DFT results

Within linear response in r2SCAN, D022 TaPd<sub>3</sub> (I4/mmm, no. 139) is found to have an e-ph coupling parameter λ from the r²SCAN meta-GGA of 0.18.
Within r2SCAN+rVV10, RbTlCdSe<sub>3</sub> (C2, no. 5) is found to have a magnetization M of 0.00 μB per atom.
La<sub>6</sub>YCd (Fm-3m, no. 225) was studied in r2SCAN, where its largest site-resolved magnetic moment equals 0.07 μB, its net magnetization equals 0.02 T and its magnitude of the spin polarisation of the Fermi-level density of states equals 7 %.
Within r2SCAN, for the best-conducting or the mean polarisation, Cu3Al2 (P-3m1) (remark: above a zero of ε1 at 2.66 eV that is too damped to count) is found to have a lowest plasmon energy ħω_p (highest-conductivity or averaged polarization) of 15.65 eV.
Within r2SCAN, WC-type technetium monocarbide is found to have a crystal density of 9.34 g/cm^3, an atomization energy per atom of 6.88 eV/atom and a total DOS at the Fermi energy of 0.349 per eV per atom.
RbBa3O2 (Pmmn) was studied in r2SCAN, from the optical spectrum, where its intraband plasma frequency equals 2.18 eV.
Within HSE06, BiZn(OH)Te<sub>2</sub>·3H<sub>2</sub>O (Cm, no. 8) is found to have a calculated direct band gap of 1.95 eV.
Lu<sub>5</sub>Ir<sub>3</sub> (P6<sub>3</sub>/mcm, no. 193) was studied in r2SCAN, where its formation energy per atom equals -0.89 eV/atom.
Zn<sub>3</sub>ZrTi<sub>2</sub>N<sub>6</sub> (Cc, no. 9) was studied in r2SCANh, where its calculated VBM–CBM gap equals 3.22 eV.
BeCoCr4O8 (F-43m) (temperature: 300, mass of: Be, mass: 24.3) was studied in Boltzmann equation in r2SCAN+U, with Be's mass set to 24.3, where its mean phonon Γ/ω at 300 K (r2SCAN+U BTE, atomic mass of one species altered) equals 1.00 %, its interband tunnelling share of the lattice thermal conductivity at 300 K (Boltzmann equation, r²SCAN+U, modified mass for one element) equals 2.00 %, its ratio of four-phonon to total scattering for heat-transporting modes at T = 300 K in an r2SCAN+U BTE calculation with the mass of one atomic species altered equals 4.0 % and its κ-weighted median phonon MFP at 300 K with mass substitution on one element (Boltzmann transport, r2SCAN with Hubbard U) equals 66.2 nm.
Within Meep, on r2SCAN, Mn<sub>3</sub>Ni<sub>5</sub> (Cmmm, no. 65) is found to have a wire-grid polarizer extinction ratio at 193 nm of 10.5 dB and a wire grid polarizer transmission (193 nm) of 25 %.
Within r2SCAN, the (011) Co<sub>3</sub>TiO<sub>8</sub> surface (Immm, no. 71) is found to have an E<sub>surf</sub> of 1.26 J/m2.
LiNi4O8 (C2/m) was studied in r2SCAN+U, where its modulus of rigidity equals 46 GPa and its tensile modulus equals 115 GPa.
Ti<sub>4</sub>Ta<sub>11</sub> (C2/m, no. 12) was studied in PBEsol, where its magnetization M equals 0.00 μB per atom.
CsCo<sub>2</sub>S<sub>2</sub> (I4/mmm, no. 139) was studied in r2SCAN (remark: the magnetic order is undecided), where its largest site-resolved magnetic moment equals 2.22 μB, its net magnetization equals 0.00 T, its magnitude of the spin polarisation of the Fermi-level density of states equals 0.00 % and its energy of the lowest non-ferromagnetic order relative to the ferromagnetic state equals 0.0 meV per magnetic atom.
Cu2MnF6 (C2/m) was studied in r2SCANh, where its calculated direct band gap equals 1.53 eV, its crystal density equals 4.34 g/cm^3 and its energy above the convex hull of competing phases equals 68 meV atom⁻¹.